{"compound": "gallium(III) nitride", "system": "vacancy on the gallium sublattice adjacent to an arsenic substitutional on nitrogen, N↑ − N↓ equivalent to 0 μB at q = -1 and 1 μB at q = -2", "method": "r²SCAN", "remark": "the same atoms are lower as another defect; one charge is never the lowest (negative U); this method missed its lab check", "transition level above valence band (-1/-2) [eV]": 1.98, "transition level below conduction band (-1/-2) [eV]": 0.39}
{"compound": "reaction TiCpCl* → Ti(Cp)* + Cl* on Si-terminated TiSi(210) (axes b < c < a)", "method": "RPBE//rev-vdW-DF2", "remark": "the top lies below the separated reactants or products", "activation barrier from the adsorbed reactant [eV]": 0.76}
{"compound": "low-density amorphous InGaZnO4 (4.75 g/cm³)", "system": "O atom (neighbours Zn at 1.96 Å (which has 4 O), Zn at 2.01 Å (4 O), Zn at 2.09 Å (4 O), In at 2.15 Å (3 O); 3.47 Å from the defect) at an O vacancy holding one H (charge 0; as H on metal; the missing O was bonded to 1 In, 1 Ga and 1 Zn; nearest metals In at 1.8 Å, Zn at 2.0 Å, Ga at 2.3 Å, In at 3.7 Å and Zn at 4.1 Å)", "method": "r²SCAN", "remark": "not checked against measurements; a learned potential made the glass; this form is never the stable one in HSE06", "isotropic ¹⁷O hyperfine coupling [MHz]": -91.0, "principal ¹⁷O hyperfine value (smallest in size) [MHz]": -73.0, "principal ¹⁷O hyperfine value (middle in size) [MHz]": -74.0, "principal ¹⁷O hyperfine value (largest in size) [MHz]": -125}
{"compound": "CHNC* → CH* + CN* on Ni-terminated δ-Ni2Si(100) (lattice parameters b < a < c)", "method": "rev-vdW-DF2", "remark": "this method missed its lab check", "activation barrier from the adsorbed reactant [eV]": 0.73}